Simulation summary

Compound, Case, Functional, Remark, Work function [eV]
TaNbS4, sheet, PW91, -, 6.14
carbon (C), "2D form, -3% biaxial strain in its plane", DFT-LDA, doubtful, 4.21
MnPS3, "sheet, on the lattice of MnPSe3", DFT-LDA, -, 5.35
PbGeS₂Se₂, 2D form, GGA-PBE, -, 5.87
VHf₂Se₆, "2D form, +2.4% biaxial strain in its plane", WC, -, 5.55
niobium diselenide (NbSe₂), 2D form, GGA-PBE, -, 5.54
WReS3Se, sheet, DFT-LDA, doubtful, 4.31
diindium tritelluride (In₂Te₃), "2D form, +2.25% biaxial strain in its plane", r2SCAN+D3(BJ), -, 5.71
molybdenum diselenide (MoSe₂), 2D form, r2SCAN meta-GGA, -, 4.66
NiTa₂Te₅, 2D form, GGA-PBEsol, -, 4.63
PdTaNbSe6, "sheet, +2.4% biaxial strain in its plane", DFT-LDA, -, 5.50
ZrMoSe4, sheet, GGA-PBEsol, -, 5.65
NbSnS4, sheet, GGA-PBE, -, 5.68
GaBiSnTe₄, "2D form, on the lattice of SnBiSbTe4", r2SCAN meta-GGA, doubtful, 4.86
HfZrBi2Br2, sheet, MS2, -, 4.35
CoVS2Br2, sheet, GGA-PBE, doubtful, 4.97
InAsS₄, 2D form, revPBE, -, 6.08
vanadium(III) oxide chloride (VOCl), 2D form, WC, -, 5.33
SnTi₃Se₈, "2D form, -2% biaxial strain in its plane", GGA-PBE, -, 5.27
ReSTe, 2D form, GGA-PBE, doubtful, 3.77
SnZrSe₄, "2D form, +1.2% uniaxial strain in its plane, at right angles to a shortest lattice vector", RPBE, -, 5.87
WNbS₂Se₂, 2D form, rSCAN, -, 5.84
ReSnS4, sheet, r2SCAN meta-GGA, -, 5.73
Ti2SSe3, "sheet, -0.75% uniaxial strain in its plane, at right angles to a shortest lattice vector", r2SCAN meta-GGA, -, 5.42